Simulation summary

When orthorhombic CuScInS4 (copper scandium indium sulfide) in Imma is calculated with r2SCAN+rVV10, the computed band-gap energy is 0.0 eV.

We ran r2SCAN+rVV10 on orthorhombic Rb2Mg3Te4 (rubidium magnesium telluride) in Ibam and found that its computed band-gap energy is 3.0 eV.

We ran DFT-HSE06 on Lu2Sn2O7 in Imma and found that its computed band-gap energy is 3.9 eV.

We ran DFT-HSE06 on Al2O3 in Cm and found that its computed band-gap energy is 5.6 eV. Measurements on Al2O3 (α, R-3c) find a band gap of 8.8 eV (300 K).

We ran r2SCANh on tetragonal CuNi3O4 (copper nickel oxide) in I4/mcm and found that its computed band-gap energy is 1.7 eV.

When monoclinic Mg2CrH6 (magnesium chromium hydride) in C2/c is calculated with DFT-HSE06, the computed band-gap energy is 1.3 eV.

We ran DFT-HSE06 on monoclinic SiTe2O8 in P21 and found that its computed band-gap energy is 3.3 eV.

We ran optB86b-vdW on trigonal Cd(ClO4)2 in P-3m1 and found that its computed band-gap energy is 3.3 eV.

When rhombohedral lead titanium oxide (PbTiO3) in R-3 is calculated with r2SCANh, the computed band-gap energy is 3.1 eV.

We ran DD-r2SCANH on tetragonal BeCP2 in I-42d and found that its computed band-gap energy is 2.0 eV.

When Cr9C7N2 in Amm2 is calculated with DFT-r2SCAN, the computed band-gap energy is 0.0 eV.

When orthorhombic BaCdSiS4 in Ama2 is calculated with r2SCAN+rVV10, the computed band-gap energy is 3.4 eV.